Simulation summary

At the GGA-PBEsol level, Cu at the Σ3 (112)[1-10] symmetric tilt grain boundary in fcc Al (one solute atom per 0.78 nm²) (remark: the same calculation in r2SCAN missed its lab check) shows a ΔE_seg for the most stable segregation site, bulk Al substitutional reference (negative = attractive) of -0.26 eV.